Calculated properties

gas-phase formation of SnHCl and SiHCl₃ from SnCl₂ and SiH₂Cl₂ via ligand exchange; CCSD(T)//ωB97X-D3(BJ) (remark: not checked against measurements); reaction enthalpy at 298 K: 56.3 kJ/mol
the second transition state in the aqueous oxidation of the Cd-Se bond of Cd(OH)(H2O)2-SeH (a cluster model of CdSe) by H2O2, 3 further explicit waters, etchant at 1 mol/L, multistep oxidation; at this point: Se-O forms, Cd-Se breaks, O-O breaks and H transfer; ωB97M-V/SMD//B3LYP-D4 (remark: probably too high, as this functional overestimates saddles with a long O-O bond); Cd-Se Wiberg bond order (bond to the leaving group): 0.24; intrinsic atomic orbital charge on the central Cd: 1.53 e; intrinsic atomic orbital charge on the leaving Se: -0.53 e
Ta(NMe2)5 adsorbed on a free monolayer of WS2, intact molecule, surface coverage 0.72 nm^-2; r2SCAN+rVV10 (remark: not checked against measurements); adsorption energy (negative if bound): -0.80 eV
rhenium in P6₃/mmc, freestanding 1.34-nm-thick (0001)-oriented thin film, 6-layer slab at 300 K, current in the [11̄00] direction; r2SCAN (remark: not checked against measurements); ballistic conductance per width: 20.1 G₀/nm; ballistic conductance per cross-sectional area: 1.16 ×10¹⁵ S/m²; ratio to the bulk's ballistic conductance per area: 1.05; ratio to the bulk's conductivity (at the same constant relaxation time): 1.13
the gas-phase protolysis SiBr4 + CH3C(O)OH → SiBr3OC(CH3)(O) + HBr; transition-state theory with Eckart tunneling on ωB97M-V//ωB97X-D3(BJ) (remark: this method missed its lab check on rates; part of the path wasn't followed, so the barrier may be higher); log10 of the reaction probability per collision (100 °C, high-pressure limit): -13.5; log10 of the reaction probability per collision (200 °C, high-pressure limit): -11.9; log10 of the reaction probability per collision (300 °C, high-pressure limit): -10.8; log10 of the reaction probability per collision (400 °C, high-pressure limit): -10.0
a-InZnO (In:Zn = 2:1), O atom (neighbours Zn at 1.97 Å (which has 3 O), In at 2.15 Å (6 O), In at 2.15 Å (6 O), In at 2.31 Å (6 O); 2.7 Å from the defect) at interstitial H (charge -1; as H on metal; nearest metals Zn at 1.7 Å, In at 2.1 Å, In at 2.2 Å, In at 3.0 Å and In at 3.0 Å); r2SCAN ΔSCF (remark: not checked against measurements; a learned potential made the glass; usually not the lowest form at this charge; without the cell's charged background, about 0.2 eV higher per unit of positive charge); core-level O 1s binding-energy shift (relative to its element's mean in the defect-free film): -0.11 eV
reaction S(O)₂(OH)(OOH) + SiH₂(OH)(PH₂) → H₂SO₄ + SiH₂(OH)(OPH₂) in aqueous solution, 1 M in pure H2O, no dissociation, no explicit solvent waters; ωB97M-V/C-PCM//B3LYP-D4 (remark: checked against only a few measurements); Gibbs energy of reaction at 25 °C: -423.6 kJ/mol
polar orthorhombic (Pca21) HfO₂ with Ba on 6.25% of the cation sites and compensating vacancies on 3.12% of the O sites, εxx = εyy = -2% referred to the polar phase's (111) plane, this phase's own lowest-energy orientation, one SQS realization, Hf₃₀Ba₂O₆₂; LDA (remark: not checked against measurements); energy relative to the polar Pca21 film: 0.0 meV per formula unit
amorphous In-Ga-Zn oxide (In:Ga:Zn = 1:2:1), O atom (bonded to 2 In and 1 Zn; 2.95 Å from the defect) at an O vacancy holding two H (charge +2; as one H on metal and a hydroxyl; the missing O was bonded to 2 In, 1 Ga and 1 Zn; nearest metals Zn at 2.0 Å, In at 2.2 Å, In at 2.3 Å, Ga at 2.5 Å and In at 3.4 Å); r2SCAN (remark: such values missed their lab check; a learned potential made the glass); quadrupole coupling C_Q of ¹⁷O: 4.76 MHz; field-gradient asymmetry η: 0.18
bare Ir(111), band of the skeletal bend at C bonded to three C (mixed with the skeletal bend at CH bonded to two C and Ir; skeletal bend at CH bonded to two C and Pt; one mode per cell) at the reacting site after the step Pt(MeCp)Me3 → Pt(MeCp)Me2* + Me*, 1.0 nm² cell; PBEsol (remark: such values missed their lab check in r2SCAN+rVV10; other bonds also changed, which the equation doesn't show; the product may have lower forms); harmonic wavenumber: 364 cm-1
pristine (001) facet of C54-type TiSi₂, C atom (bonded to 3 H and B) of intact adsorbed BMe3, θ = 0.64 nm⁻²; PBEsol ΔSCF on r2SCAN+rVV10 geometries (remark: not checked against measurements; the thin slab distorts; the surface is metastable, as it has a lower form; a bond of the surface opens); core-level C 1s binding-energy shift (relative to C bonded to 3 H and B in gaseous BMe3, after adding the adsorbate-free surface's work function): -2.03 eV
niobium (110) surface, bare before adsorption, with 4.3 × 10¹⁴ Br atoms/cm² adsorbed, periodic surface cell, 0.92 nm² in area; r2SCAN+rVV10; mean Bader charge before the modification (surface Nb bonded to 1 Br of the added atoms): -0.10 e; mean Bader charge after the modification (surface Nb bonded to 1 Br of the added atoms): 0.11 e; mean length of the intact back bonds to Nb before the modification (surface Nb bonded to 1 Br of the added atoms): 2.827 Å; mean length of the intact back bonds to Nb after the modification (surface Nb bonded to 1 Br of the added atoms): 2.835 Å
AbbA BccB AbbA BaaB-stacked 4-layer GaS, bottom-up stacking notation, uppercase anions; optB86b-vdW (remark: not checked against measurements; this method probably binds layers somewhat too strongly); interlayer binding energy (per interface): 19.23 meV/Å²
platinum dialuminide in Fm3̄m, K in solid solution, rich limits from the elemental reference phases or the onset of spontaneous vacancy formation, neglecting secondary compound phases; PBEsol on r2SCAN geometries (remark: the same calculation in r2SCAN missed its lab check; this route is in doubt); equilibrium activation energy of diffusion by Al vacancies, from its most stable site (Pt-rich): 1.32 eV; equilibrium activation energy of diffusion by Al vacancies, from its most stable site (Al-rich): 3.42 eV
reaction Al(EtCp)(CH3)* → Al(CH3)* + (EtCp)* on Al-terminated NiAl(100); rev-vdW-DF2 (remark: this method puts whole depositions too far uphill; an adsorbate's ring lies on the surface, and has nearly left its metal); reaction energy (each species adsorbed separately): -1.21 eV
gas-phase dissociative electron attachment e⁻ + Sc(NH2)(OiPr)2 → Sc(OiPr)2 + NH2⁻; ωB97M-V//ωB97X-D3(BJ) (remark: not checked against measurements); thermochemical threshold energy at 0 K: 3.58 eV
sphalerite (zinc sulfide), Ge incorporated on the Zn sublattice, charge 0, atom: S with 3 Zn at 2.31 to 2.32 Å and 1 Ge at 2.57 Å, 2.6 Å from the defect; PBEsol ΔSCF on r2SCAN geometries (remark: such values missed their lab check, which had only other elements); core-level S 2p binding-energy shift (relative to the perfect crystal): -0.37 eV
a-InGaO (In:Ga = 1:2), O atom (bonded to 1 In and 2 Ga; 2.79 Å from the defect) at interstitial H (charge -1; as a hydroxyl; nearest metals Ga at 2.3 Å, Ga at 2.4 Å, Ga at 2.6 Å, Ga at 3.0 Å and In at 3.3 Å); LAK on r2SCAN geometries (remark: such values missed their lab check; a learned potential made the glass; metals trap two of the electrons, and in HSE06 such forms are almost never as stable as charge +1); quadrupole coupling C_Q of ¹⁷O: 4.12 MHz
Al(N(CH₃)₂)3* on Al/Rh-terminated RhAl(110); detailed balance with unit sticking on rev-vdW-DF2 (remark: this method missed its lab check on binding energies); log10 of the desorption rate constant in s⁻¹ (400 °C): -0.7
bare Mo(110), band of the in-plane vibration of H bonded to three Mo (mixed with the up-and-down vibration of H bonded to three Mo; the higher in wavenumber of 2 such; one mode per cell) at the reacting site after the step H2O → OH* + H* (H2O dissociates at a bond to H), 1.1 nm² cell; rev-vdW-DF2 (remark: not checked against measurements; the product may have lower forms); infrared intensity (per cell, field normal to the surface): 0.2 km/mol
gas-phase oxidative addition TaHCp2 + H2O → TaH2Cp2(OH); r2SCAN-D4//ωB97X-D3(BJ) (remark: the same calculation in ωB97M-V missed its lab check on activation energies; strong spin-orbit coupling is left out); activation enthalpy at 298 K (from separated reactants, singlet path): -8.6 kJ/mol
nitrided 4H-SiC/SiO₂ stack with (0001) and (000-1) interfaces, C atom (bonded to 3 Si at 1.80 to 1.82 Å; 1.9 Å from the defect's centre; 3.4 Å into the 4H-SiC from the interface at the C face (000-1) of 4H-SiC) at interstitial H (charge -1; 2.1 Å into the 4H-SiC from the interface at the C face (000-1) of 4H-SiC) in a stack; PBEsol ΔSCF on HSE06 geometries (remark: atoms' shifts narrowly missed their lab check; one small model of the interface); core-level C 1s binding-energy shift (relative to the mean line inside the 4H-SiC without the defect): -1.66 eV; initial-state part of the C 1s shift (relative to the mean line inside the 4H-SiC without the defect): -1.48 eV; final-state (screening) part of the C 1s shift (relative to the mean line inside the 4H-SiC without the defect): -0.18 eV
tetragonal SrTiO3 in I4/mcm, Ru on Ti's site, charge +2, spin 1, about C1 symmetry, nucleus: Ti with 6 O at 1.88 to 2.01 Å, 3.93 Å from the atom with the most spin; HSE06 (remark: some of the distortion may be the host's own); net spin on the atom (in its Voronoi cell): 0.000 electrons; net p spin on the atom (in its PAW sphere): -0.001 electrons
quartz (silica) in P3₂21, complex of a vacancy on the O sublattice and F incorporated on the O sublattice, net spin moment: 0 μB for charge +1, 1 μB for charge 0; r2SCAN (remark: this method missed its lab check); transition level above valence band (+1/0): 4.08 eV; transition level below conduction band (+1/0): 2.53 eV
zircon-type hafnium silicate, complex of a H interstitial and a vacancy on the O sublattice, in the q = +1 charge state; r2SCAN (remark: the H fills the vacancy); Bader charge of O (mean over 2 atoms 4.3 Å from the defect's centre): -1.47 e
amorphous Si2N2O, reaction Si-N + H2S → Si-SH + H-N of one molecule with one Si-N bond, at one 1.75 Å bond picked as typical, with the attacked Si bonded to 1 O and 3 N, and the leaving N to 3 Si at angles of 87° and 134° to the bond; r2SCAN+rVV10 (remark: this method missed its lab check on reaction energies; a learned potential made the glass; the attacked bond doesn't fully break); free energy of reaction (each gas at 1 bar, 25 °C): 3.35 eV; free energy of reaction (each gas at 1 bar, 400 °C): 4.01 eV; free energy of reaction (each gas at 1 bar, 900 °C): 4.86 eV
CoCp(CO)2 adsorbed on Si(111), with one Cl on each top Si atom, intact molecule, surface coverage 0.87 nm^-2; RPBE-D3//r2SCAN+rVV10 (remark: not checked against measurements); adsorption energy (negative if bound): -0.39 eV
reaction Ni(CH₂CHCH₂)₂* → Ni(CH₂CHCH₂)* + CH₂CHCH₂* on Ni/Si-terminated NiSi(111) precovered with 5.2 CH₃ per nm², slab area 1.16 × 10⁻¹⁴ cm² per cell; optB88-vdW//rev-vdW-DF2 (remark: the same calculation in rev-vdW-DF2 missed its lab check on clean surfaces' barriers; the saddle has no imaginary mode on a rigid slab; the surface itself rearranges; the layer rearranges into a higher form than its reference, and a lower one may exist; getting through the layer probably has a higher barrier; the saddle is mainly another motion than the bond's breaking); activation barrier from the adsorbed reactant: 0.65 eV; energy of the transition state relative to the gas-phase reactant: 0.00 eV
hexafluorobutadiene adsorbed on Ge(100)-(2×1), with one Cl on each dimer atom, intact molecule, surface coverage 0.78 nm^-2; RPBE-D3//r2SCAN+rVV10 (remark: not checked against measurements); adsorption energy (negative if bound): -0.22 eV
O_i point defect near the interface of a-HfO₂ on a-InGa₃Zn₂O₈, 3.1 Å from interface 1 in a-HfO₂, coordinated by 1 Hf and 2 O in the +2 charge state and by 4 Hf in the -2 charge state; TASK (remark: one site in one model; one charge is only metastable; the glass itself may hold the carrier; the defect moves or rebonds away from this site; its depth differs with its charge; the same calculation in HSE06 missed its lab check); transition level above valence band of amorphous InGa3Zn2O8 (+2/+1): 0.35 eV
cadmium telluride, Ge incorporated on the Cd sublattice, most favourable atomic arrangement for each defect charge; DD-r2SCAN (remark: not checked against measurements); transition level above valence band (+1/0): 0.86 eV; pressure coefficient of the transition level's height above the valence band (+1/0): 23 meV/GPa; pressure coefficient of the transition level's depth below the conduction band (+1/0): 60 meV/GPa [lab value: CdTe (F-43m): defect level below the conduction band = 0.95 eV (for Ge, deep donor, Cd site)]
alpha-Al2O3 in R-3c, F on O's site next to a vacancy of O, net spin 0 μB at charge +1 and 1 μB at charge 0, in a metastable form at charge +1; HSE06; mass-weighted displacement ΔQ between the charge states (+1/0): 2.85 amu^½ Å; largest displacement of an atom between the charge states (+1/0): 0.41 Å